{"compound": "RhGeTe", "space_group": "Pbca", "method": "r2SCAN", "lattice constant a [Å]": 6.391, "lattice constant b [Å]": 6.427, "lattice constant c [Å]": 11.61}
{"compound": "AlAsGa3N3", "space_group": "Cm, #8", "method": "r2SCAN", "lattice constant a [Å]": 22.71, "lattice constant b [Å]": 3.368, "lattice constant c [Å]": 5.805}